DFT results

In the lab, SnO (P4/nmm) shows a band gap of 0.7 eV (indirect, approximate). Within HSE06@PBE, orthorhombic SnO (Cmc2_1) is found to have a calculated Eg of 2.09 eV.

Experiment gives unstrained CdSe (sphalerite, F-43m) a band gap of 1.7 eV (300 K, direct). Within PBE+D3(BJ), zinc-blende CdSe (F-43m) (+1.5% biaxial strain in the (111) plane) is found to have a calculated Eg of 0.44 eV.

Within PBE0, NbOCl3 (P42/mnm) (-1.2% biaxial strain in the (001) plane) is found to have a calculated Eg of 4.37 eV.

Experiment gives HfTiO4 (orthorhombic, Pbcn) an optical gap of 3.42 eV (film, annealed, indirect allowed transition, XPS Hf:Ti 0.38:0.62, optical absorption). HfTiO4 (Pmc21) (-1.5% biaxial strain in the (100) plane) was studied in PBEsol, where its calculated Eg equals 2.79 eV.

cubic TiPbO3 was studied in HSE06, where its calculated Eg equals 2.71 eV.

HfZrGe2O8 (P2) was studied in r2SCAN0, where its calculated Eg equals 6.26 eV.

Within HSE06, In2Ga3AlAs6 (Cm) is found to have a calculated Eg of 1.03 eV.

As measured, unstrained Cu2O (Pn-3m) has a band gap of 2.1 eV (direct). Cu2O (Pn-3m) (+1.5% biaxial strain in the (001) plane) was studied in GW (G0W0 from PBE), where its calculated Eg equals 0.98 eV.

Within PBEsol+U, monoclinic SnZnO2 (Pm) (at 16 GPa) is found to have a calculated Eg of 0.00 eV.

trigonal Pb2PH (P3m1) was studied in LDA, where its calculated Eg equals 0.00 eV.

tetragonal HfAl2BaO6 (P4/mmm) was studied in WC, where its calculated Eg equals 1.99 eV.

monoclinic TaInCl8 (P2) (-0.75% biaxial strain in the (010) plane) was studied in HSE06@PBE, where its calculated Eg equals 4.14 eV.

Within HSE06@PBE, monoclinic AlGaS3 (C2/m) is found to have a calculated Eg of 2.63 eV.

Within PBEsol, orthorhombic MgH2 (Imma) (started as Imma) is found to have a calculated Eg of 2.95 eV.

Experimentally, unstrained Mo3P (I-42m) has a band gap of 0 eV (a metal, no gap). Mo3P (I-42m) (-2.25% uniaxial strain along [001]) was studied in AM05, where its calculated Eg equals 0.00 eV.

Within r2SCAN+rVV10+SOC, W4S2Se3Te3 (P3m1) is found to have a calculated Eg of 0.00 eV.

Measurements on unstrained GaAs0.5Sb0.5 (alloy, F-43m) find a band gap of 0.81 eV. tetragonal ordered GaAs0.5Sb0.5 (P-4m2) (on the lattice of In2AsSb) was studied in r2SCAN+D3(BJ), where its calculated Eg equals 0.00 eV.

In the lab, RbBr (rocksalt, Fm-3m) at ambient pressure shows a band gap of 7.4 eV. Within HSE06@PBE, rock-salt RbBr (at 2 GPa) is found to have a calculated Eg of 5.66 eV.

A sheet of ordered Cd0.5Hg0.5Br2 (+3.2% uniaxial strain in its plane, at right angles to a shortest lattice vector) was studied in HSE06@PBE, where its calculated Eg equals 3.17 eV.

Within PBEsol, TaNbAl6 (C2/m) (at 2 GPa) is found to have a calculated Eg of 0.00 eV.

orthorhombic ordered Zr0.75Hf0.25O2 (Pmm2) (+1% uniaxial strain along [001]) was studied in HSE06@PBE, where its calculated Eg equals 6.21 eV.

As measured, ZnGeN2 (orthorhombic, Pna21) at ambient pressure has a band gap of 3.3 eV (direct). rhombohedral ZnGeN2 (R3m) (at 12 GPa) was studied in PBEsol, where its calculated Eg equals 0.00 eV.

orthorhombic HfGeNb2O8 (Pmm2) was studied in PBE, where its calculated Eg equals 0.00 eV.

ZrTi2VSi4 (Pmmm) (at 20 GPa) was studied in PBE, where its calculated Eg equals 0.00 eV.